First-principles data

Calculations on the first intermediate in the aqueous cleavage of the Si-Si bond of Si(OH)3-Si(SiH3)2GeH3 (a cluster model of SiGe) by F⁻ (3 further explicit waters, etchant at 1 mol/L, associative path; at this point: adduct) with ωB97M-V/SMD//B3LYP-D4 yield a Wiberg bond order between the central Si and the leaving Si of 0.81, an IAO charge on the central Si atom of 1.61 e, an IAO charge on the leaving Si of -0.23 e and a WBI of the newly formed Si–F bond of 0.44.
With ωB97M-V/SMD//B3LYP-D4, we obtain for the third transition state in the aqueous cleavage of the Si-Si bond of SiF3-SiH2CH3 (a cluster model of carbon-doped silicon) by water (3 further explicit waters, in pure water, associative path; at this point: Si-Si breaks and H transfer) a Wiberg bond order between the central Si and the leaving Si of 0.30, an IAO charge on the central Si atom of 1.91 e and an IAO charge on the leaving Si of 0.32 e.
With ωB97M-V/SMD//B3LYP-D4, we obtain for the intermediate in the aqueous oxidation of the Si-Si bond of SiF2-Si on an edge of a ten-atom cage cut from silicon and capped with H, as on a (100) face (a cluster model of silicon) by H2SO5 (3 further explicit waters, etchant at 1 mol/L, its parts already together, multistep oxidation; at this point: adduct) a Wiberg bond order between the central Si and the leaving Si of 0.85, an IAO charge on the central Si atom of 1.22 e, an IAO charge on the leaving Si of -0.03 e and a WBI of the newly formed Si–O bond of 0.52.
Calculations on the second transition state in the aqueous oxidation of the Si-Si bond of SiH(SiH3)(OH)-SiH3 (a cluster model of silicon) by H2O2 with NH3 (3 further explicit waters, etchant at 1 mol/L, its parts already together, multistep oxidation; at this point: Si-O forms, Si-Si breaks, O-O breaks and H transfer) with ωB97M-V/SMD//B3LYP-D4 yield a Wiberg bond order between the central Si and the leaving Si of 0.71, an IAO charge on the central Si atom of 0.90 e and an IAO charge on the leaving Si of 0.26 e.
With ωB97M-V/SMD//B3LYP-D4, we obtain for the first transition state in the aqueous oxidation of the Si-Si bond of Si(OH)F-Si on an edge of a ten-atom cage cut from silicon and capped with H, as on a (100) face (a cluster model of silicon) by H2O2 with HCl (3 further explicit waters, etchant at 1 mol/L, its parts already together, multistep oxidation; at this point: Si-O forms and 2 H transfers) a Wiberg bond order between the central Si and the leaving Si of 0.90, an IAO charge on the central Si atom of 1.14 e, an IAO charge on the leaving Si of -0.02 e and a Wiberg bond index (WBI) for the incipient Si–O bond of 0.40.
With ωB97M-V/SMD//B3LYP-D4, we obtain for the third transition state in the aqueous cleavage of the Si-Si bond of SiH(OH)2-SiH3 (a cluster model of silicon) by water (helped by NH3) (3 further explicit waters, etchant at 1 mol/L, associative path; at this point: Si-Si breaks) a Wiberg bond order between the central Si and the leaving Si of 0.38, an IAO charge on the central Si atom of 1.53 e and an IAO charge on the leaving Si of -0.19 e.